Computed values

a dielectric-dependent hybrid + spin-orbit coupling predicts that the LaGaO3/La0.5Y0.5Al0.25Sc0.75O3 heterojunction, coherently strained to (001)-oriented SrTiO3 has a hole barrier from the first layer into the second of -0.113 eV, a calculated first layer's gap of 5.78 eV and a calculated second layer's gap of 6.43 eV.

HSE06 + spin-orbit coupling predicts that GaAs/In0.25Ga0.75As0.0625P0.9375 on GaAs(001) has a hole barrier from the first layer into the second of 0.352 eV and a calculated first layer's gap of 1.30 eV.

HSE06 + spin-orbit coupling gives the InxAl1−xN (x = 0.125)/AlN heterojunction, coherently strained to (0001)-oriented GaN (remark: this method failed a lab check: barrier for holes) a hole barrier from the first layer into the second of -0.0208 eV.

a dielectric-dependent hybrid + spin-orbit coupling gives the SrZrO3/PbHfO3 heterojunction, coherently strained to (001)-oriented NdScO3 a hole barrier from the first layer into the second of -1.24 eV, a calculated first layer's gap of 5.88 eV and a calculated second layer's gap of 3.10 eV.